Formula, Space group, Functional, Remark, Enthalpy of mixing ΔH_mix from the Pmmn end members InOCl and AlOCl [meV atom⁻¹]
AlCl2InO2, "Pmm2, orthorhombic", DFT (LDA), doubtful: the cell and its end members may not have kept one structure, 82.69